With r²SCAN+rVV10, we obtain for C4H4Ag2O4S (P21/c) an electron mass (at 19° from the normal to the ab plane) of 1.2 m_e, an electron mass (at 19° from a) of 2.3 m_e and an electron mass (along b) of 20 m_e.